Calculations on Cu2ZnInSe4 [I-42m, No. 121] with DFT (r2SCAN) yield a ħω_p (intraband, unscreened) of 2.77 eV, a minimum unscreened ħω_p over polarizations of 2.55 eV, a lowest plasmon frequency of 1.38 eV, an optical transparency window width ΔE above the plasmon of 0.44 eV, a solar absorptance at zero transmittance of 70 % and a luminous transmittance T_lum for a 10 nm thin film of 82 %. Calculations on Sr2Cu7 [R-3m, No. 166] with DFT (r2SCAN) yield a ħω_p (intraband, unscreened) of 3.47 eV, a minimum unscreened ħω_p over polarizations of 3.32 eV, a lowest plasmon frequency of 7.30 eV, a LSPR quality factor −ε′/ε″ (λ = 633 nm) of 1.1, a solar absorptance at zero transmittance of 29 % and a luminous transmittance T_lum for a 10 nm thin film of 40 %.